Simulation summary

We ran DFT-r2SCAN on KNbO₂ in P6₃/mmc (temperature: 300) and found that its r2SCAN BTE lattice thermal conductivity along c at 300 K is 10.09 W/m-K.

We ran DFT-r2SCAN on chromium dioxide (CrO₂) in Pnma (remark: only rough, in a semimetal) and found that its ratio of the second-largest to the largest principal plasma energy is 0.88.